Within CCSD(T)//ωB97X-D3(BJ), dissociative electron capture by gaseous RuI2(CO) to form the RuI2⁻ anion and neutral CO (remark: not checked against measurements) is found to have a thermochemical threshold at 0 K of -1.47 eV.

GaCl(PH3)⁺ formation from gas-phase GaCl2(PH3) (e⁻ + GaCl2(PH3) → GaCl(PH3)⁺ + Cl + 2e⁻) was studied in PBE0-D3(BJ)//ωB97X-D3(BJ) (remark: not checked against measurements), where its thermochemical threshold at 0 K equals 10.60 eV.

Within ωB97M-V//ωB97X-D3(BJ), the gas-phase dissociative electron attachment e⁻ + AsF2Cl → AsF2 + Cl⁻ (remark: not checked against measurements) is found to have a thermochemical threshold at 0 K of -0.11 eV.

SiBrI⁺ formation from gas-phase SiFBrI (e⁻ + SiFBrI → SiBrI⁺ + F + 2e⁻) was studied in B2GP-PLYP-D3(BJ)//ωB97X-D3(BJ) (remark: not checked against measurements), where its thermochemical threshold at 0 K equals 13.52 eV.

dissociative electron capture by gaseous SiH2(PH3) to form the SiH2⁻ anion and neutral PH3 was studied in ωB97M-V//ωB97X-D3(BJ) (remark: not checked against measurements), where its thermochemical threshold at 0 K equals -0.06 eV.

the gas-phase dissociative ionization e⁻ + ZrCp2Cl2 → ZrCp2Cl⁺ + Cl + 2 e⁻ was studied in r2SCAN-D4//ωB97X-D3(BJ) (remark: not checked against measurements), where its thermochemical threshold at 0 K equals 10.52 eV.

the gas-phase dissociative electron attachment e⁻ + AcOEt → CH3CHOC(O)CH3⁻ + H (parent molecule: ethyl acetate) was studied in r2SCAN-D4//ωB97X-D3(BJ) (remark: not checked against measurements), where its thermochemical threshold at 0 K equals 3.65 eV.

the gas-phase dissociative ionization e⁻ + IrCp(CO)(NMe3) → IrCp(CO) + NMe3⁺ + 2 e⁻ was studied in ωB97M-V//ωB97X-D3(BJ) (remark: not checked against measurements; a ground state's spin is unsure), where its thermochemical threshold at 0 K equals 9.47 eV.